Simulation summary

Q: What does LDA give for Ca3Tl4Al2 (C2/m)?
A: The computed band gap is 0.00 eV.

Q: What does GFN1-xTB (tight binding) give for a neutral Se-on-W antisite defect (next to 4 S and 2 Se) in NbW3S2Se6 (#44) (calculated in a cell of 24 atoms)?
A: The density of states within about 0.4 eV of the Fermi level is 0.339 states/eV per atom.

In experiments on AsSe (amorphous), the optical gap is 1.55 eV (298 K, photon energy where absorption coefficient is about 8 cm-1, optical transmission).
Task: estimate the HISS result for AsSe (#225).
Answer: computed band gap 0.00 eV

Q: What does r2SCAN give for Ge at the Si position in Sc3SiC (#221) (1-in-8 replacement)?
A: The lattice constant a is 4.420 Å, the mean distance from the doped site to its 12 nearest neighbours is 3.142 Å and the change in volume per atom is 0.125 %.

Experiment gives bulk BaCrO4 (Pnma) a band gap of 2.63 eV.
Task: estimate the HSE06 result for the (001) surface plane of BaCrO4 (#63) (d_slab = 11.9 Å).
Answer: computed smallest direct gap 4.014 eV

Q: What does HSE12s give for Pd6CuGa5 (#10)?
A: The density of states within about 0.4 eV of the Fermi level is 0.304 states/eV per atom.

Task: estimate the PBEsol result for the (11-20) surface of BaPdP (P63/mmc) (6.2 Å film).
Answer: density of states within about 0.2 eV of the Fermi level 0.947 states/eV per atom

Q: What does MACE-MPA-0 (machine-learned potential) give for a neutral Te interstitial in Ni6AlTe2 (Cm) (36-atom cell, from the pure elements)?
A: The defect formation energy is 2.14 eV.

Q: What does sX-LDA give for the (11-20) surface plane of KZn4P3 (#166) (d_slab = 10.0 Å)?
A: The computed band gap is 1.19 eV.

Q: What does rMS-RPBEl give for La2FeAlC (#123)?
A: The density of states within about 0.4 eV of the Fermi level is 0.658 states/eV per atom, the spin polarisation near the Fermi level is 4.93 % and the largest spin moment on one atom is 1.404 μB.

Q: What does rev-vdW-DF2 give for B at the Al position (site 1 of 3) in In3Ga2Al3As8 (#8) (1-in-9 replacement) (remark: doubtful: it includes the strain energy of another functional's geometry)?
A: The substitution energy is 1.97 eV.

Q: What does PBEsol give for Pb3Se2S (#63)?
A: The computed band gap is 0.00 eV.